Calculated properties

LAK gives oxygen vacancy in TiN(001)/m-HfO2(010)/TiN(001) stack with 3.7 extra O atoms per nm² (2.0 Å from the electrode's outer plane at interface 1, at a site bonded to 2 Hf + 1 Ti, 9.4×10¹³ per cm²) (remark: one site in one model; only metastable here; includes a wider rearrangement of the stack; only its sign was checked against measurements) a shift of the metal/oxide barrier for electrons (positive toward higher effective work function) of -0.34 eV. a mean-field microkinetic model on rev-vdW-DF2 (worse than guessing on published processes) gives thermal ALD of Rh on Rh(211) from Rh(acac)3, then Si2H6 (doses: 10 Pa for 2 s then 100 Pa for 10 s, with 5 s purges, acac: acetylacetonate) (remark: this model missed its lab check; every site acts as a step edge in the model; the model has no sink for the precursor's carbon, so any that stays limits growth; saturation is unsure, as dense layers rebuild the surface; no growth of Rh, with solid Rh3Si4 favoured; that may be false, as this functional puts deposition too far uphill) a net GPC (Rh, 400 °C) of 0.00 atoms/nm².